## a-SiO₂ with an OH site density of 4.1 sites/nm², reaction [CH3O3S]* + Hf(NMe2)4 → NMe2* + [CH3O3S]Hf(NMe2)3 (Hf(NMe2)4 = tetrakis(dimethylamido)hafnium) at a full inhibitor layer of methanesulfonic acid (bound by MeSO3H + OH* → CH3SO3* + H2O; 3.4 per nm²), in-plane cell area 1.45 nm²
r2SCAN+rVV10 results
remark: an unconfirmed saddle; one patch of a glass that a learned potential made; the slab has a lower form
atoms-in-molecules (AIM) charge of the reacting Si atom at the transition state: 3.32 e
atoms-in-molecules (AIM) charge of the reacting O atom at the transition state: -1.54 e
atoms-in-molecules (AIM) charge of the reacting Hf atom at the transition state: 2.45 e
atoms-in-molecules (AIM) charge of the reacting N atom at the transition state: -1.23 e

## non-crystalline Si₃N₄ with 4.3 surface NH₂ and 4.3 surface NH per square nanometer, reaction benzaldehyde → C7H6O* (in which the surface's Si-N bond parts), in-plane cell area 1.16 nm²
r2SCAN+rVV10 results
remark: one patch of a glass that a learned potential made; the slab has a lower form
atoms-in-molecules (AIM) charge of the reacting Si atom at the transition state: 3.21 e
atoms-in-molecules (AIM) charge of the reacting N atom at the transition state: -1.33 e
atoms-in-molecules (AIM) charge of the reacting O atom at the transition state: -1.30 e
atoms-in-molecules (AIM) charge of the reacting C atom at the transition state: 1.01 e